{"compound": "tetragonal Co2CuSi2", "space_group": "P4/mbm", "method": "PBEsol+DMFT", "largest lasting moment of a d shell in the paramagnet [μB]": 0.054, "largest instantaneous moment of a d shell [μB]": 1.302}
{"compound": "orthorhombic K2Ag2TiSe4", "space_group": "C222", "method": "PBEsol+DMFT", "largest lasting moment of a d shell in the paramagnet [μB]": 0.000, "largest instantaneous moment of a d shell [μB]": 1.478}
{"compound": "hexagonal Cu3Sn", "space_group": "P63/mmc", "system": "manganese atom occupying a copper lattice site (Mn_Cu), 8.33% Mn", "method": "PBEsol+DMFT", "largest lasting moment of a d shell in the paramagnet [μB]": 3.354, "largest instantaneous moment of a d shell [μB]": 3.525}
{"compound": "trigonal IrCo4Pt", "space_group": "P-3m1", "system": "(10-10)-oriented surface, 4.5 Å film", "method": "PBEsol+DMFT", "largest lasting moment of a d shell in the paramagnet [μB]": 1.522, "largest instantaneous moment of a d shell [μB]": 1.871, "mass enhancement of the quasiparticles": 3.011}
{"compound": "Ti4CrPd3", "space_group": "P4/mmm", "method": "PBEsol+DMFT", "largest lasting moment of a d shell in the paramagnet [μB]": 0.405, "largest instantaneous moment of a d shell [μB]": 1.965, "mass enhancement of the quasiparticles": 1.300}
{"compound": "orthorhombic MnGa3", "space_group": "Fmmm", "method": "PBEsol+DMFT", "largest lasting moment of a d shell in the paramagnet [μB]": 2.774, "largest instantaneous moment of a d shell [μB]": 3.128}
{"compound": "tetragonal LaCo2SiP", "space_group": "I4mm", "system": "(100)-oriented surface, 3.9 Å film", "method": "PBEsol+DMFT", "largest lasting moment of a d shell in the paramagnet [μB]": 0.204, "largest instantaneous moment of a d shell [μB]": 1.386, "mass enhancement of the quasiparticles": 1.363}
{"compound": "tetragonal TiFe2Co5", "space_group": "I4/mmm", "method": "PBEsol+DMFT", "largest lasting moment of a d shell in the paramagnet [μB]": 2.411, "largest instantaneous moment of a d shell [μB]": 2.678}
{"compound": "Co5NiS8", "space_group": "F-43m", "system": "Au substituting for Ni, 1 in 4", "method": "PBEsol+DMFT", "largest lasting moment of a d shell in the paramagnet [μB]": 0.555, "largest instantaneous moment of a d shell [μB]": 1.589}
{"compound": "Ti3V", "system": "(110)-oriented slab, about 11 Å thick", "method": "PBEsol+DMFT", "largest lasting moment of a d shell in the paramagnet [μB]": 0.398, "largest instantaneous moment of a d shell [μB]": 2.021, "mass enhancement of the quasiparticles": 1.298}
{"compound": "VCrIrSi", "space_group": "F-43m", "method": "PBEsol+DMFT", "largest lasting moment of a d shell in the paramagnet [μB]": 0.179, "largest instantaneous moment of a d shell [μB]": 1.832, "mass enhancement of the quasiparticles": 1.210}
{"compound": "TiB", "space_group": "Cmcm", "method": "PBEsol+DMFT", "largest lasting moment of a d shell in the paramagnet [μB]": 0.113, "largest instantaneous moment of a d shell [μB]": 1.573, "mass enhancement of the quasiparticles": 1.141}
{"compound": "tetragonal VPtPd6", "space_group": "P4/mmm", "method": "PBEsol+DMFT", "largest lasting moment of a d shell in the paramagnet [μB]": 0.853, "largest instantaneous moment of a d shell [μB]": 2.097, "mass enhancement of the quasiparticles": 1.373}
{"compound": "orthorhombic Fe5CoAl6", "space_group": "Cmmm", "method": "PBEsol+DMFT", "largest lasting moment of a d shell in the paramagnet [μB]": 1.111, "largest instantaneous moment of a d shell [μB]": 1.938, "mass enhancement of the quasiparticles": 2.105}
{"compound": "tetragonal YMn2Ge2", "space_group": "I4/mmm", "system": "neutral missing yttrium atom (v_Y), 25-atom cell", "method": "PBEsol+DMFT", "largest lasting moment of a d shell in the paramagnet [μB]": 3.245, "largest instantaneous moment of a d shell [μB]": 3.469}
{"compound": "tetragonal Cu2MnSiS4", "space_group": "I-42m", "system": "(100)-oriented surface, 10.6 Å film", "method": "PBEsol+DMFT", "largest lasting moment of a d shell in the paramagnet [μB]": 4.685, "largest instantaneous moment of a d shell [μB]": 4.720}
{"compound": "monoclinic Ba2ZnO3", "space_group": "C2/c", "system": "cobalt atom occupying a zinc lattice site (Co_Zn), 1 in 4", "method": "PBEsol+DMFT", "largest lasting moment of a d shell in the paramagnet [μB]": 2.835, "largest instantaneous moment of a d shell [μB]": 2.868}
{"compound": "rhombohedral Ti3InN", "space_group": "R-3m", "system": "boron atom occupying a nitrogen lattice site (B_N), 1 in 7", "method": "PBEsol+DMFT", "largest lasting moment of a d shell in the paramagnet [μB]": 0.273, "largest instantaneous moment of a d shell [μB]": 1.620}
{"compound": "tetragonal KLaFe2O6", "space_group": "P4/mmm", "system": "neutral potassium on the lanthanum site (K_La), 40-atom cell", "method": "PBEsol+DMFT", "largest lasting moment of a d shell in the paramagnet [μB]": 3.532, "largest instantaneous moment of a d shell [μB]": 3.726}
{"compound": "Hf3TiV6Mo4", "space_group": "Cm", "method": "PBEsol+DMFT", "largest lasting moment of a d shell in the paramagnet [μB]": 0.741, "largest instantaneous moment of a d shell [μB]": 2.043, "mass enhancement of the quasiparticles": 1.374}
{"compound": "tetragonal MgSc2Co", "space_group": "P4/mmm", "system": "(110)-oriented surface, 4.4 Å film", "method": "PBEsol+DMFT", "largest lasting moment of a d shell in the paramagnet [μB]": 0.088, "largest instantaneous moment of a d shell [μB]": 1.409, "mass enhancement of the quasiparticles": 1.049}
{"compound": "delafossite AgAlO2", "space_group": "R-3m", "system": "Mo substituting for Al, 1 in 7", "method": "PBEsol+DMFT", "largest lasting moment of a d shell in the paramagnet [μB]": 2.741, "largest instantaneous moment of a d shell [μB]": 2.917}
{"compound": "orthorhombic VSe (vanadium monoselenide)", "space_group": "Cmcm", "system": "molybdenum atom occupying a vanadium lattice site (Mo_V), 1 in 16", "method": "PBEsol+DMFT", "largest lasting moment of a d shell in the paramagnet [μB]": 2.933, "largest instantaneous moment of a d shell [μB]": 3.092}
{"compound": "tetragonal HfNi4Ga3", "space_group": "P4/mmm", "method": "PBEsol+DMFT", "largest lasting moment of a d shell in the paramagnet [μB]": 0.045, "largest instantaneous moment of a d shell [μB]": 0.994, "mass enhancement of the quasiparticles": 1.210}